Computed values

wurtzite gallium monophosphide (P63mc) by PET-OMat-S (machine-learned potential) → shear modulus (Hill average) 47.26 GPa, Young's modulus (Hill average) 117.7 GPa, elastic constant C11 144.6 GPa, elastic constant C12 52.40 GPa, elastic constant C13 30.84 GPa, elastic constant C33 174.4 GPa [lab value: GaP (F-43m): shear modulus = 56.5 GPa; GaP (zincblende, F-43m): Young's modulus = 142.9 GPa (isotropic polycrystal average)]
monoclinic ordered AlAs0.75Sb0.25 (Cm) by MACE-MPA-0 (machine-learned potential) → shear modulus (Hill average) 31.75 GPa, Young's modulus (Hill average) 82.94 GPa